Simulation summary

Compound & Symmetry & System & Method & Result \\
\hline
InSb & No. 59 & - & rSCAN & DOS near E_F (about ±0.2 eV) 0.406 states/eV per atom; average v_F 11.27 10⁵ m/s \\
Sr2TiBiSe6 & P4/mmm & - & LAK & DOS near E_F (about ±0.2 eV) 0.436 states/eV per atom \\
Au3Ag2Sn & No. 12 & under biaxial strain of -1.5% in the (001) plane & PBE & DOS near E_F (about ±0.2 eV) 0.222 states/eV per atom \\
Ti2CuAl & No. 47 & - & SCAN & DOS near E_F (about ±0.2 eV) 0.827 states/eV per atom; average v_F 3.621 10⁵ m/s \\
Ag3Cu3Sn2 & Pm & +1% uniaxial strain along [001] & PBE & DOS near E_F (about ±0.2 eV) 0.285 states/eV per atom; tension-positive uniaxial stress 0.631 GPa \\
Ge2SbGaTe5 & P3m1 & +0.8% biaxial strain in the (0001) plane & LDA & DOS near E_F (about ±0.2 eV) 0.265 states/eV per atom; E_strain 0.639 meV atom⁻¹; mean in-plane stress σ_∥ (positive = tensile) 0.567 GPa \\
ordered Ta0.5Nb0.5P & No. 25 & under biaxial strain of -0.5% in the (010) plane & PBEsol & DOS near E_F (about ±0.2 eV) 0.108 states/eV per atom; E_strain 0.892 meV atom⁻¹; mean in-plane stress σ_∥ (positive = tensile) -1.670 GPa \\
Sn2HfRuO6 & No. 12 & - & PBE & DOS near E_F (about ±0.2 eV) 0.353 states/eV per atom; electron spin polarization in an energy window around E_F -82.73 %; largest local spin magnetic moment μ_spin 1.303 Bohr magnetons \\